First-principles data

compound; case; theory; remark; energy of the proposed path's top above the separately adsorbed products [eV]
surface reaction O2(ad) → 2 O(ad) on Ru(0001) with coadsorbed C2H5 (2.9 nm⁻²); surface cell area 1.02 nm²; rev-vdW-DF2; "this method missed its lab check on clean surfaces' barriers; the layer rearranges into a higher form than its reference, and a lower one may exist; the search may have missed a lower arrangement of the layer; no saddle, as the path falls straight to the products"; 4.03